| formula | space group | case | functional | remark | result |
|---|---|---|---|---|---|
| perovskite lutetium chromite | - | 6 GPa | PET-OMat-S+D3(BJ) (machine-learned potential) | not the ground state | frequency of the lowest Γ-point optical mode (negative values denote imaginary frequencies) 80.15 cm-1 |
| Al3PAs2 | P3m1 | on the lattice of Ga3PAs2 | MACE-MPA-0 (machine-learned potential) | - | frequency of the lowest Γ-point optical mode (negative values denote imaginary frequencies) 74.68 cm-1 |
| ordered CuI0.25Cl0.75 | P-43m | (111) biaxial strain, ε_∥ = -3%, ε_⊥ = 0 | r2SCAN | doubtful: the differences between the cells may be largely numerical noise or rounding | frequency of the lowest Γ-point optical mode (negative values denote imaginary frequencies) -49.77 cm-1 |
| ordered YSc0.5In0.5N2 | C2/m | - | PBE | - | frequency of the lowest Γ-point optical mode (negative values denote imaginary frequencies) 105.0 cm-1; average electronic part of the relative permittivity 9.413; long-wavelength index of refraction (isotropic average) 3.068 |
| CrLa2O6 | I-42m | - | PET-OMAD-S (machine-learned potential) | - | frequency of the lowest Γ-point optical mode (negative values denote imaginary frequencies) -65.37 cm-1 |
| layered lithium cobalt oxide | - | +1.5% [0001] uniaxial strain, lateral dimensions fixed | PET-OMAD-S (machine-learned potential) | - | frequency of the lowest Γ-point optical mode (negative values denote imaginary frequencies) 226.8 cm-1 |
| LaLuO3 (lanthanum lutetium oxide) | P3m1 | biaxial ε_∥ = -1%, (0001) plane | PBEsol | - | frequency of the lowest Γ-point optical mode (negative values denote imaginary frequencies) 99.44 cm-1; average electronic part of the relative permittivity 4.775; long-wavelength index of refraction (isotropic average) 2.185; n_e − n_o -0.041 |
| LuGa3O6 | Cm | - | PBE | - | frequency of the lowest Γ-point optical mode (negative values denote imaginary frequencies) 63.31 cm-1 |
| Bi2O2Se (bismuth oxyselenide) | I4/mmm | - | PBE | - | frequency of the lowest Γ-point optical mode (negative values denote imaginary frequencies) 23.00 cm-1 |
| AlPd5I2 | - | 2D sheet, uniaxially strained in-plane by +1.5%, normal to a shortest lattice vector | r2SCAN | - | frequency of the lowest Γ-point optical mode (negative values denote imaginary frequencies) 56.27 cm-1 |
| MgCdTe2 | R3m | -3% biaxial strain in the (0001) plane | PBEsol | - | frequency of the lowest Γ-point optical mode (negative values denote imaginary frequencies) 28.85 cm-1 |
| GaSc2N3 | P-3m1 | -2.4% [11-20] uniaxial strain | LDA | - | frequency of the lowest Γ-point optical mode (negative values denote imaginary frequencies) 94.67 cm-1 |